We ran r2SCAN meta-GGA on the Σ17 (530)[001] symmetric tilt grain boundary in bcc Mo and found that its shortest Mo-Mo distance is 2.45 Å.